- tetragonal BaMgGa3 (space group I-4m2, no. 119): DFT (PBEsol) volume 23.0 Å³/atom
- CuScW2O8 (space group C2/c): DFT (PBEsol) volume 11.2 Å³/atom
- cubic Ba2RuGaO6 (space group Fm-3m, no. 225): rSCAN (remark: not the ground state) hole mass (harmonic mean over directions) 2.219 m_e, largest spin moment on one atom 1.937 μB
- monoclinic NbOCl2Br (space group C2/m, no. 12), at 8 gigapascals: HSE06+D3(BJ) lowest optical phonon at the zone centre (negative if imaginary) -46.77 cm⁻¹
- tetragonal yttrium oxyfluoride, +4.5% shear deformation between [110] and [001]: r2SCAN meta-GGA static permittivity 13.6
- tetragonal Rb6Au4BrCl (space group I4/mmm, no. 139), cell parameters taken from Cs6Au4BrCl: DFT (PBEsol) lowest optical phonon at the zone centre (negative if imaginary) 14.64 cm⁻¹
- orthorhombic RbSc2Cl7 (space group Cmmm, no. 65): r2SCAN+D3(BJ) volume 26.0 Å³/atom
- Mg2SnSiN4 (space group I-42m), at 4 GPa: HSE06 hybrid DFT calculated smallest direct gap 3.352 eV
- tetragonal Ga4P2AsSb (space group I-42m, no. 121): r2SCAN meta-GGA density 4.888 g/cm³, mean distance to the nearest neighbour 2.431 Å, lattice constant a 5.672 Å, lattice constant c 11.35 Å, mean distance from the Ga site to its 4 nearest neighbours 2.459 Å
- monoclinic KAgO2 (space group C2/m, no. 12): WC hole mass (harmonic mean over directions) 1.673 m_e
- orthorhombic Ti3Sn (space group Pmmn, no. 59): r2SCAN meta-GGA density 6.101 g/cm³, mean distance to the nearest neighbour 2.838 Å, lattice constant a 4.754 Å, lattice constant b 5.709 Å, lattice constant c 5.261 Å, mean distance from the Sn site to its 12 nearest neighbours 2.938 Å; vs lab value: Ti3Sn (P63/mmc): density 6 g/cm³
- TiSi2C3 (space group P3m1), -1% uniaxial strain along [0001]: HSE06 hybrid DFT calculated smallest direct gap 2.094 eV
- KTaO3 (space group R-3): PET-OMAD-S (machine-learned potential) bulk modulus 75 GPa; vs lab value: KTaO3 (cubic perovskite, Pm-3m): bulk modulus 235 GPa (adiabatic)
- monoclinic Si4GeSn3 (space group P2, no. 3), uniaxially strained by +2.4% along [001], zero transverse strain: r2SCAN meta-GGA density of states within about 0.2 eV of the Fermi level 0.016 states/eV per atom, energy relative to the unstrained cell 4.953 meV/atom, uniaxial stress, positive in tension 2.560 GPa
- tetragonal nickel monosilicide (space group I4_1/amd, no. 141): r2SCAN meta-GGA resistivity times mean free path, ρλ (in the basal plane) 7.837 10⁻¹⁶ Ω m², resistivity times mean free path, ρλ (along c) 10.55 10⁻¹⁶ Ω m²
- ZnO (space group R3m), +1.5% uniaxial strain along [0001]: PBEsol on HSE06 bands+SOC (remark: doubtful) electron mobility at 300 K (across the stress, on average) 363.8 cm²/(V s); vs lab value: unstrained ZnO (wurtzite, P63mc): electron mobility 200 cm²/(V s) (bulk)